{"compound": "β-Si₃N₄", "space_group": "P6₃/m", "system": "boron atom occupying a nitrogen lattice site (B(N)), uncharged defect, N sublattice (2c, on the C3 axis), B displaced from the ideal site on relaxation, orientation-averaged", "method": "HSE06 (partly with r2SCAN force constants) + T-matrix and Boltzmann transport", "remark": "the same calculation in r2SCAN missed its lab check; this method makes the pure crystal's conductivity far too high", "lattice heat conductivity for 1 × 10¹⁷ defects per cubic centimetre at 300 K [W/mK]": 204, "lattice component of the thermal conductivity at 300 K with 1 × 10¹⁸ defects per cm³ [W/mK]": 203, "κL at 300 K with 1 × 10¹⁹ defects/cm³ [W/mK]": 190, "kph (300 K, defect conc. 1e20 cm⁻³) [W/mK]": 133, "lattice part of the thermal conductivity at 300 K with 1 × 10²¹ defects per cm³ [W/mK]": 64.2}
{"compound": "dissociation of gaseous (CF₃CO)₂O⁺ into CF₃C(O)OC(O)CF₂ and F⁺", "system": "parent molecule: trifluoroacetic anhydride", "method": "ωB97M-V//ωB97X-D3(BJ)", "remark": "not checked against measurements", "dissociation energy D_0 [eV]": 11.13}
{"compound": "H-decorated O vacancy near the interface of amorphous Al₂O₃ on amorphous InGaZnO₄", "system": "d_int = 0.7 Å (in a-InGaZnO₄, from interface #2)", "method": "DFT (r2SCAN)", "remark": "one site in one model; not checked against measurements", "energy gain on capture of a free H atom (positive if bound) without change of the charge state +1 [eV]": 4.28}
{"compound": "slab model of the orthorhombic Pbcn HfO₂ (001) surface (free-standing, 4 cation layers)", "system": "indexed with a = 4.9 Å, b = 5.7 Å, c = 5.2 Å, no adsorbates", "method": "r2SCAN+rVV10", "remark": "not checked against measurements; the k-mesh can miss a band edge", "Eea relative to the bulk conduction-band edge (mean of both sides) [eV]": 2.32}
{"compound": "the reaction NH2* + O* → NH* + OH* on Si-terminated MnP-type RhSi(011) (axes b < a < c)", "method": "optB88-vdW//rev-vdW-DF2", "remark": "not checked against measurements", "surface reaction energy ΔE, each adsorbate in its own cell [eV]": 0.23}
{"compound": "the gas-phase reaction Pd(dmap)2 + H2O → Pd(OH)(dmap) + Hdmap", "system": "dmap: 1-dimethylamino-2-propoxo", "method": "PBE0-D3(BJ)", "remark": "not checked against measurements; the saddle lies below the separated products; the barrier from the reactants' complex may be much higher", "enthalpy of activation, ΔH‡, at T = 298 K for a single step, with separated reactants as the zero of enthalpy [kJ/mol]": 53.6, "entropy of activation at 298 K and 1 bar (elementary step, from separated reactants) [J/(mol K)]": -152}
{"compound": "acid hydrolysis of the Si–O bond in the SiO₂ cluster model Si(OSiH₃)₂(OCH₃)-OSiH₃ by aqueous H₃O⁺", "system": "with 3 extra explicit water molecules and 1 M etchant, via an associative route", "method": "PBE0-D3(BJ)/SMD//B3LYP-D4", "remark": "this method missed its lab check; the change with temperature is unreliable; probably too high, as the hydronium must stay beside the bond", "log10(k_Eyring/s⁻¹) per bond at 80 °C with 1 mol/L etchant": -2.1, "log10(k_Eyring/s⁻¹) per bond at 160 °C with 1 mol/L etchant": -1.2}
{"compound": "α-Al2O3", "space_group": "R-3c", "system": "Ga on Al's site, net spin 0 μB at charge 0 and 1 μB at charge -1", "method": "hybrid DFT (HSE06)", "remark": "one charge is never the lowest (negative U)", "generalized coordinate change ΔQ, charge states 0/-1 [amu^½ Å]": 2.38, "largest atom displacement on changing charge state, 0/-1 [Å]": 0.20}